Calculated properties

According to r2SCAN+D3(BJ), C10H16O5 in P1 (at 0.5 GPa) has a lowest zone-centre optic mode frequency (negative when imaginary) of 63.85 cm^-1.
According to DSH, O4Ru in C2/c has a calculated bandgap of 5.7 eV.
According to optB88-vdW, V7Pt in I4/mmm has a DOS near E_F (about ±0.2 eV) of 0.755 states/eV per atom.
At the HSE level, a sheet of InSiTe3 (-3% biaxial strain in its plane) shows a CBM depth below vacuum of 4.0 eV.
According to r2SCAN+D4, C8H26Al2N4 in P-1 (at 3 GPa) (remark: doubtful: the cell isn't fully relaxed) has a m_h* (harmonic average over directions) of 3.232 m_0.
According to HSE, AsMnRu2 in P4/mmm (spins up-up-down) has a magnetic moment of 0.3 μ_B/atom.
According to HSE, In3LaMg4 in P4/mmm has a volume per atom of 26 A^3/atom.
According to PET-MAD-S 1.6 (machine-learned potential), Bi2GaS4I in C2/m has a volume per atom of 27 A^3/atom.
According to GGA-PBEsol, scheelite LuNbO4 in I41/a (remark: doubtful: two programs disagree under PBEsol) has a ΔH_f of -3.2 eV atom⁻¹.
At the r²SCAN level, C3N6Y2 in C2/m (+2% uniaxial strain along [010], other dimensions held) shows a calculated minimum direct energy gap of 2.975 eV.
According to HSE, FeHf2PtSb2 in I-42d (-1.2% biaxial strain in the (001) plane) has a (001) out-of-plane strain of 0.916 %.
At the MACE-MPA-0 (machine-learned potential) level, CoNi2PtSi4 in I4mm (-2.4% biaxial strain in the (001) plane) shows a volume per atom of 12 A^3/atom.
At the r²SCAN level, UAs2 in Pnma shows a ΔH_f of -0.9 eV atom⁻¹. As measured, UAs2 (P4/nmm) has a formation enthalpy of -252 kJ/mol, or -0.8706 eV/atom (298 K).
At the MACE-MPA-0 (machine-learned potential) level, O3SeZn4 in I-42m shows a volume per atom of 15 A^3/atom.
At the GGA-PBEsol level, FeSi-type RuSi in P213 (+1.5% biaxial strain in the (111) plane, other dimensions held) shows an E(ε) − E(0) of 9.613 meV per atom and an average in-plane stress (σ_xx + σ_yy)/2 (tensile > 0) of 7.664 GPa.
According to HSE, Ge3Se8Sr2 in C2/m (at 1 GPa) has a calculated bandgap of 0.5 eV.
According to MACE-MPA-0 (machine-learned potential), Heusler AlCo2Ti has a volume per atom of 12 A^3/atom.
According to HSE12s, Ga3MoZr4 in I4/mcm (at 4 GPa) has a volume per atom of 18 A^3/atom.
At the rev-vdW-DF2 level, BTe in Fmm2 (+2.25% shear strain between [010] and [100]) (remark: doubtful) shows a m_h* (harmonic average over directions) of 0.285 m_0.
At the r²SCAN level, Cd2Hg3S2Se3 in Cm (-3.6% biaxial strain in the (100) plane) shows an E(ε) − E(0) of 16.00 meV per atom and an average in-plane stress (σ_xx + σ_yy)/2 (tensile > 0) of -2.455 GPa.
At the PBEsol+SOC level, HfMnCoPt in Pmmm (on the lattice of VMnCoPt) shows a magnetic moment of 0.5 μ_B/atom.
At the WC level, F8NbSc in Amm2 (remark: doubtful: it includes the strain energy of another functional's geometry) shows a ΔH_f of -3.4 eV atom⁻¹.
At the HSE level, Ge7Si in P-4m2 shows a calculated bandgap of 0.8 eV.
At the TASK level, Pb4MnSe2Te3 in I4mm (+2.4% biaxial strain in the (001) plane) (remark: not the ground state) shows a magnetic moment of 0.5 μ_B/atom.
According to r2SCAN+rVV10, BiSbW in I4/mmm (-0.8% uniaxial strain along [001]) has a DOS near E_F (about ±0.2 eV) of 0.423 states/eV per atom, an E(ε) − E(0) of 0.418 meV per atom and a longitudinal stress in uniaxial tension (+) or compression (−) of -0.427 GPa.
According to PET-OMat-S (machine-learned potential), CuTa2Ti in P4mm (remark: without LO-TO splitting) has a maximum zone-center phonon frequency (no LO-TO splitting) of 233 cm^-1.
At the MS2 level, Al2BaLaO6 in P4/mmm shows a calculated bandgap of 0.0 eV.
At the PET-OMat-S (machine-learned potential) level, NbCo2 in P63/mmc (+1.6% biaxial strain in the (0001) plane, other dimensions held) shows an E(ε) − E(0) of 9.265 meV per atom and an average in-plane stress (σ_xx + σ_yy)/2 (tensile > 0) of 7.057 GPa.
At the PET-OMAD-S (machine-learned potential) level, BaPt4Y in F-43m shows a volume per atom of 19 A^3/atom.
At the vdW-DF-cx level, Re4Fe2PtPd3 in P4mm shows a DOS near E_F (about ±0.2 eV) of 1.006 states/eV per atom, a spin polarization near the Fermi level of 6.88 % and a largest local spin magnetic moment μ_spin of 1.812 μ_B.
According to r²SCAN, CuMnP2Y in I-4m2 (remark: not the ground state) has a magnetic moment of 0.6 μ_B/atom.
According to GGA-PBEsol, Hf2OsPdP2 in P-4m2 has a lowest zone-centre optic mode frequency (negative when imaginary) of 96.09 cm^-1.